{"compound": "TaLiO3", "space_group": "Cmcm, No. 63", "method": "MACE-MPA-0+D3(BJ) (machine-learned potential)", "formation energy from the elements [eV per atom]": -2.70, "measured": "TaLiO3 (hexagonal, R3c): formation enthalpy = -1419.2 kJ/mol (298 K)"}
{"compound": "CuNi2Co", "space_group": "R3m, No. 160", "method": "DFT-PBE", "formation energy from the elements [eV per atom]": 0.04}
{"compound": "CoRu2Mo", "space_group": "P-6m2, No. 187", "method": "DFT (LDA)", "remark": "doubtful: it includes the strain energy of another functional's geometry", "formation energy from the elements [eV per atom]": 0.13}
{"compound": "Sn3Si5", "space_group": "Pm, No. 6", "method": "PET-OMat-S (machine-learned potential)", "formation energy from the elements [eV per atom]": 0.19}
{"compound": "Na4NiO3", "space_group": "Cc", "method": "PBE+U", "formation energy from the elements [eV per atom]": -1.38}
{"compound": "KAgO", "space_group": "F-43m", "method": "WC", "formation energy from the elements [eV per atom]": -0.44}
{"compound": "Ga2Al2PAs3", "space_group": "Cm, No. 8", "method": "DFT-PBEsol", "formation energy from the elements [eV per atom]": -0.39}
{"compound": "Ge2S3Se", "space_group": "Imm2, No. 44", "method": "optB88-vdW", "remark": "doubtful: it includes the strain energy of another functional's geometry", "formation energy from the elements [eV per atom]": -0.26}